Compound	Space group	Method	Result
Ta2PdRh3Al2	I4mm	PBEsol	energy of formation -0.77 eV/atom
Fe6AlGe	P4/mmm	vdW-DF-cx+SOC	net moment 1.67 μB/atom